Simulation summary

GaN, Mo at an interstitial site (Mo_i), charge +4, atom: Ga with 4 N at 1.84 to 2.13 Å, 1 Mo at 2.44 Å and 3 Ga at 2.59 to 2.69 Å, 2.4 Å from the defect by r²SCAN → net Bader charge on Ga in the ground state 1.50 e, Δq_Bader(Ga) relative to the pristine bulk -0.11 e
alpha-Al2O3 in R-3c, Ga on Al's site next to Ge on Al's site, charge +1, atom: Ga with 6 O at 1.87 to 2.10 Å, part of the defect by r²SCAN → net Bader charge on Ga in the ground state 1.98 e
Ge, Ga-vacancy complex (Ga_Ge–Va_Ge), at the measured lattice, charge -1, atom: Ga with 3 Ge at 2.42 Å, part of the defect by r²SCAN (remark: the ground state's spin is unsure) → net Bader charge on Ga in the ground state 0.36 e
GaSb, S incorporated on the Sb sublattice (S_Sb), charge +1, atom: Ga with 1 S at 2.54 Å and 3 Sb at 2.67 Å, 2.5 Å from the defect by r²SCAN → net Bader charge on Ga in the ground state 0.47 e, Δq_Bader(Ga) relative to the pristine bulk 0.16 e
GaP, N–S defect pair (N_P–S_P), charge state +1 by r²SCAN → q_Bader(Ga) for one atom 4.2 Å from the defect center 0.86 e, P Bader charge (mean of 3 atoms, 5.0 Å from defect centre) -0.80 e
beta-Ga2O3 in C2/m, N–S defect pair (N_O–S_O), q = -1, 4-fold and 3-fold coordinated O sites, host O–Ga bond lengths 1.87–2.07 Å and 1.84–1.94 Å, respectively by r²SCAN → Ga Bader charge (mean of 2 atoms, 1.6 Å from defect centre) 1.85 e, O Bader charge (mean of 2 atoms, 2.4 Å from defect centre) -1.31 e, q_Bader(Ga) for one atom 2.5 Å from the defect center 1.93 e, q_Bader(O) for one atom 2.8 Å from the defect center -1.30 e, q_Bader(Ga) for one atom 3.2 Å from the defect center 1.82 e, partial charge q from Bader analysis of one Ga atom 3.3 Å away from the defect center, the lower in signed value of 2 types there 1.76 e
Ga/1H-WSe2 free-standing monolayer with a four-Se vacancy cluster made of two adjacent empty columns (one Ga atom), at its final position after adsorption by r²SCAN+rVV10 → Bader effective charge of Ga, positive for electron loss 0.36 e, μ_Ga (Hirshfeld) 0.01 μ_B, total magnetic moment 1 μ_B, shortest Ga-W distance 3.00 Å
Ta2C in P-3m1, diffusion of interstitial Ga by r²SCAN → Bader charge of Ga in the lowest-energy configuration -0.83 e, magnetic moment of Ga in the lowest-energy state 0 μ_B, relaxation volume Ω_rel of the lowest-energy state 14.9 Å3, nearest gallium-tantalum separation in the lowest-energy state 2.37 Å, nearest gallium-carbon separation in the lowest-energy state 2.49 Å
HfN in Fm-3m, Ga migration by the vacancy mechanism, on N's site, paired with a vacancy of N by r²SCAN → QTAIM (Bader) net atomic charge of Ga at the saddle point -1.34 e, local magnetic moment on Ga in the transition state 0 μ_B, V_rel (saddle point) 17.9 Å3, shortest Ga–Hf separation in the transition-state geometry 2.24 Å
zinc-blende GaAs in F-43m, Se on As's site next to Sn on Ga's site, charge 0 by r²SCAN → Ga Bader charge (mean of 3 atoms, 2.8 Å from defect centre) 0.72 e, As Bader charge (mean of 3 atoms, 3.8 Å from defect centre) -0.70 e, As Bader charge (mean of 2 atoms, 4.0 Å from defect centre) -0.66 e, As Bader charge (mean of 3 atoms, 4.4 Å from defect centre) -0.63 e, Ga Bader charge (mean of 3 atoms, 5.0 Å from defect centre) 0.67 e, Ga Bader charge (mean of 2 atoms, 5.9 Å from defect centre) 0.67 e
α-cristobalite SiO2(101) with 4.9 single silanols per nm², Ga atom (in C2H6GaN; bonded to N, and to 2 O of the surface) of the adsorbed product of the step O-Ga(NMe2)2* + H → O-Ga(NMe2)* + HNMe2 (earlier: Ga(NMe2)3 monomer binds at O-H and loses NMe2 as HNMe2), coverage 0.61 per nm² by r²SCAN on r²SCAN+rVV10 geometries (remark: the product may have lower forms) → net Bader charge of the gallium atom in the ground state 1.18 e, net Bader charge of the core-ionized gallium atom, core-hole charge included 1.53 e, local spin magnetic moment on Ga in the ground state 0.32 μ_B, spin magnetic moment localised on the gallium site with the core-level vacancy present 0.18 μ_B, Bader electrons gained by the adsorbate upon core-hole creation (overestimates the charge transfer) 0.28